Simulation summary

Compound	Space group	Case	observed	Theory	Result
CoGa2 intermetallic	P4/mmm	-	-	r²SCAN	density 7.52 g/cm³; energy above competing phases -16 meV/atom; cohesive energy 3.67 eV/atom; states at Fermi level 0.52 per eV per atom
Ni3Bi2S2	C2/m	-	Ni3Bi2S2 (parkerite, Pmc21): density 8.4 g/cm³	r²SCAN	density 8.48 g/cm³; energy above competing phases -10 meV/atom; cohesive energy 3.81 eV/atom; states at Fermi level 0.29 per eV per atom
GaPb2Sb	I-42d	-	-	GGA-PBEsol	density 7.18 g/cm³; energy above competing phases 257 meV/atom; states at Fermi level 0.16 per eV per atom
cerium disilicide	I4_1/amd	-	density 5.31 g/cm³ (body-centred tetragonal)	r²SCAN	density 5.34 g/cm³; energy above competing phases -15 meV/atom; cohesive energy 5.11 eV/atom; states at Fermi level 0.71 per eV per atom
C1 N1 Ta4	C2/m	-	-	GGA-PBEsol	density 15.49 g/cm³; energy above competing phases 48 meV/atom; states at Fermi level 0.38 per eV per atom
scandium indium sulfide (Sc2InS)	P6_3/mmc	-	-	r²SCAN+rVV10	density 4.74 g/cm³; energy above competing phases 19 meV/atom; cohesive energy 4.89 eV/atom; states at Fermi level 0.50 per eV per atom
scandium hafnium nitride (Sc2HfN2)	R-3m	non-spin-polarized	-	r²SCAN	density 6.95 g/cm³; cohesive energy 6.46 eV/atom; states at Fermi level 0.506 per eV per atom
Y4GaSe3	Pm-3m	-	-	r²SCAN+rVV10	density 5.71 g/cm³; energy above competing phases 4 meV/atom; cohesive energy 5.35 eV/atom; states at Fermi level 0.27 per eV per atom
titanium niobium nitride (Ti3NbN2)	Cmcm	-	-	r²SCAN	density 5.80 g/cm³; energy above competing phases 61 meV/atom; cohesive energy 6.35 eV/atom; states at Fermi level 0.42 per eV per atom
As1 S1 Sc2	R-3m	-	-	r²SCAN	density 4.27 g/cm³; energy above competing phases 6 meV/atom; cohesive energy 5.34 eV/atom; states at Fermi level 0.37 per eV per atom
silver mercury aluminum selenide (AgHg2AlSe4)	I-42m	-	-	r²SCAN+rVV10	density 6.66 g/cm³; energy above competing phases 17 meV/atom; cohesive energy 2.87 eV/atom
CeThN2	R-3m	-	-	r²SCAN	density 9.73 g/cm³; energy above competing phases 0 meV/atom; cohesive energy 6.61 eV/atom; states at Fermi level 0.54 per eV per atom
potassium tritelluride	Pnma	-	-	r²SCAN+rVV10	density 4.16 g/cm³; energy above competing phases -29 meV/atom; cohesive energy 2.73 eV/atom
sodium lead nickel oxide (Na2PbNiO4)	P2/m	-	-	r²SCAN	density 6.58 g/cm³; energy above competing phases 28 meV/atom; cohesive energy 4.01 eV/atom
Nb2PdSn	Immm	-	-	r²SCAN	density 9.67 g/cm³; energy above competing phases 15 meV/atom; cohesive energy 5.37 eV/atom; states at Fermi level 0.72 per eV per atom
palladium mercury lead selenide (Pd3HgPbSe2)	R-3m	-	-	r²SCAN	density 10.06 g/cm³; energy above competing phases 3 meV/atom; cohesive energy 3.34 eV/atom; states at Fermi level 0.29 per eV per atom
TaWB	C2/m	no spin	-	r²SCAN	density 16.17 g/cm³; cohesive energy 7.83 eV/atom; states at Fermi level 0.265 per eV per atom
ruthenium vanadium germanide (Ru2VGe)	Fm-3m	-	-	r²SCAN+rVV10	density 10.18 g/cm³; energy above competing phases -80 meV/atom; cohesive energy 6.01 eV/atom; states at Fermi level 0.65 per eV per atom
strontium tin niobium oxide (Sr23SnNb4O32)	Cm	non-spin-polarized	-	r²SCAN	density 4.77 g/cm³; cohesive energy 5.63 eV/atom
Ta2Cu intermetallic	I4/mmm	-	-	r²SCAN	density 14.70 g/cm³; cohesive energy 6.43 eV/atom; states at Fermi level 0.692 per eV per atom
Ba2In2Sb3	C2/m	-	-	r²SCAN	density 5.67 g/cm³; energy above competing phases 43 meV/atom; cohesive energy 3.17 eV/atom; states at Fermi level 0.18 per eV per atom
Mn4FeGa	Cmmm	-	-	r²SCAN	density 7.02 g/cm³; energy above competing phases 39 meV/atom; cohesive energy 3.48 eV/atom; states at Fermi level 0.72 per eV per atom
bismuth scandium selenide (BiSc4Se3)	Pmmm	-	-	r²SCAN+rVV10	density 5.95 g/cm³; energy above competing phases 70 meV/atom; cohesive energy 4.98 eV/atom; states at Fermi level 0.59 per eV per atom
AgBiO2	P21/m	-	-	vdW-DF3-opt2	density 8.10 g/cm³; energy above competing phases 13 meV/atom